{"formula": "Si diffusion along the bcc Mo Σ3[1-10](112) STGB", "xc": "DFT-PBEsol", "remark": "the same calculation in r2SCAN missed its lab check", "E_seg relative to the most stable bulk Mo site (negative = bound) [eV]": -0.15}